According to DFT (PBEsol), CaSrNI (space group R-3m) has a volume of 24 Å³/atom.
At the HSE06 hybrid DFT level, MoAlB4 (space group P6/mmm) (-0.8% uniaxial strain along [1-100]) shows a lowest optical phonon at the zone centre (negative if imaginary) of 136.3 cm⁻¹.
At the DFT (PBEsol) level, Zr3HfO (space group Pm-3m) shows a Poisson's ratio (Hill average) of 0.281, a longitudinal speed of sound in a polycrystal of 5.244 km/s, a transverse speed of sound in a polycrystal of 2.893 km/s and an elastic Debye temperature of 365.9 K.
According to DFT (PBEsol), SrBiBS4 (space group C2/m) (remark: doubtful) has an electron effective mass of 0.41 m_e.